Computed values

Calculations on the aluminum–tellurium neutral-atom pair in isolation (lowest-energy state found, classical scattering from the repulsive branch, as a function of c.m. collision energy) with scalar-relativistic LDA (remark: not checked against measurements) yield a momentum-transfer cross section (at 100 eV) of 3.95 Å², a momentum-transfer cross section (at 300 eV) of 2.35 Å², a momentum-transfer cross section (at 1000 eV) of 1.21 Å² and a momentum-transfer cross section (at 3000 eV) of 0.569 Å².